Calculated properties

monoclinic HfO2, Ru_i center, charge +2, spin 1, about Ci symmetry, nucleus: Hf with 7 O at 2.03 to 2.23 Å, 3.8 Å from the atom with the most spin, mean of 2 alike; HSE (remark: hardly checked against measurements for such a metal; the ground state is unsure; the isotropic part lacks core polarization); ¹⁷⁷Hf A-tensor eigenvalue of smallest magnitude: 3.35 MHz; ¹⁷⁷Hf HFC principal value A_ii (second largest in magnitude): 3.43 MHz; largest-magnitude principal value of the ¹⁷⁷Hf hyperfine tensor: 4.63 MHz